First-principles data

Task: estimate the r²SCAN+rVV10 result for GaLa4AsSe2 (P2/m, monoclinic).
Answer: imaginary dielectric function ε_2 (interband only) at 0.5 eV 31, imaginary dielectric function ε_2 (interband only) at 0.75 eV 27, imaginary dielectric function ε_2 (interband only) at 1 eV 20, imaginary dielectric function ε_2 (interband only) at 1.25 eV 13, imaginary dielectric function ε_2 (interband only) at 1.5 eV 9.6 and imaginary dielectric function ε_2 (interband only) at 2 eV 5.7

Q: What does r²SCAN+rVV10 give for Ra4TeI5 (Immm, orthorhombic)?
A: The imaginary dielectric function ε_2 (interband only) at 0.5 eV is 0.51, the imaginary dielectric function ε_2 (interband only) at 0.75 eV is 1.6, the imaginary dielectric function ε_2 (interband only) at 1 eV is 6.3, the imaginary dielectric function ε_2 (interband only) at 1.25 eV is 1.5, the imaginary dielectric function ε_2 (interband only) at 1.5 eV is 0.65 and the imaginary dielectric function ε_2 (interband only) at 2 eV is 0.27.

Task: estimate the r2SCAN result for Ga2Au5Ba (Immm, orthorhombic).
Answer: imaginary dielectric function ε_2 (interband only) at 3 eV 6.4 and imaginary dielectric function ε_2 (interband only) at 5 eV 6.5

Task: estimate the r2SCAN result for In2AgMg3 (P4/mmm, tetragonal).
Answer: imaginary dielectric function ε_2 (interband only) at 3 eV 5.9 and imaginary dielectric function ε_2 (interband only) at 5 eV 1.1

Task: estimate the r2SCAN result for FeB-type CuYb.
Answer: imaginary dielectric function ε_2 (interband only) at 3 eV 5.8 and imaginary dielectric function ε_2 (interband only) at 5 eV 3.6

Q: What does r2SCAN give for Zn2Li8Ge3 (R-3c, rhombohedral)?
A: The imaginary dielectric function ε_2 (interband only) at 3 eV is 18 and the imaginary dielectric function ε_2 (interband only) at 5 eV is 7.8.

Task: estimate the r2SCAN result for NbPN3 (Amm2, orthorhombic).
Answer: imaginary dielectric function ε_2 (interband only) at 3 eV 2.3 and imaginary dielectric function ε_2 (interband only) at 5 eV 5.4

Task: estimate the r2SCAN result for SnNbTiC (P63mc, hexagonal).
Answer: imaginary dielectric function ε_2 (interband only) at 0.5 eV 35, imaginary dielectric function ε_2 (interband only) at 0.75 eV 52, imaginary dielectric function ε_2 (interband only) at 1 eV 35, imaginary dielectric function ε_2 (interband only) at 1.25 eV 20, imaginary dielectric function ε_2 (interband only) at 1.5 eV 17 and imaginary dielectric function ε_2 (interband only) at 2 eV 14

Task: estimate the r2SCAN result for Al3Y2Si (Pmm2, orthorhombic).
Answer: imaginary dielectric function ε_2 (interband only) at 0.5 eV 28, imaginary dielectric function ε_2 (interband only) at 0.75 eV 24, imaginary dielectric function ε_2 (interband only) at 1 eV 15, imaginary dielectric function ε_2 (interband only) at 1.25 eV 20, imaginary dielectric function ε_2 (interband only) at 1.5 eV 25 and imaginary dielectric function ε_2 (interband only) at 2 eV 25

Task: estimate the r2SCAN result for Au5Zn4In (P4/mmm).
Answer: imaginary dielectric function ε_2 (interband only) at 0.5 eV 100, imaginary dielectric function ε_2 (interband only) at 0.75 eV 38, imaginary dielectric function ε_2 (interband only) at 1 eV 21, imaginary dielectric function ε_2 (interband only) at 1.25 eV 20, imaginary dielectric function ε_2 (interband only) at 1.5 eV 24 and imaginary dielectric function ε_2 (interband only) at 2 eV 20

Task: estimate the r2SCAN result for PtPd2Mg4 (R-3m, rhombohedral).
Answer: imaginary dielectric function ε_2 (interband only) at 0.5 eV 81, imaginary dielectric function ε_2 (interband only) at 0.75 eV 55, imaginary dielectric function ε_2 (interband only) at 1 eV 31, imaginary dielectric function ε_2 (interband only) at 1.25 eV 20, imaginary dielectric function ε_2 (interband only) at 1.5 eV 15 and imaginary dielectric function ε_2 (interband only) at 2 eV 10

Task: estimate the r²SCAN+rVV10 result for NbHfSe4 (C2/m, monoclinic).
Answer: imaginary dielectric function ε_2 (interband only) at 3 eV 4.5 and imaginary dielectric function ε_2 (interband only) at 5 eV 8.1

Task: estimate the r2SCAN result for SnPtTm (P-62m, hexagonal).
Answer: imaginary dielectric function ε_2 (interband only) at 0.5 eV 8.4, imaginary dielectric function ε_2 (interband only) at 0.75 eV 6.9, imaginary dielectric function ε_2 (interband only) at 1 eV 13, imaginary dielectric function ε_2 (interband only) at 1.25 eV 22, imaginary dielectric function ε_2 (interband only) at 1.5 eV 30 and imaginary dielectric function ε_2 (interband only) at 2 eV 22

Task: estimate the r2SCAN result for ScMg5 (C2/m).
Answer: imaginary dielectric function ε_2 (interband only) at 3 eV 7.8 and imaginary dielectric function ε_2 (interband only) at 5 eV 1.9

Task: estimate the r2SCAN result for InIr2Sc3 (P4/mmm, tetragonal).
Answer: imaginary dielectric function ε_2 (interband only) at 3 eV 14 and imaginary dielectric function ε_2 (interband only) at 5 eV 14

Task: estimate the r2SCAN result for Ga2Ag2Mg5 (C2/m, monoclinic).
Answer: imaginary dielectric function ε_2 (interband only) at 3 eV 9.9 and imaginary dielectric function ε_2 (interband only) at 5 eV 1.9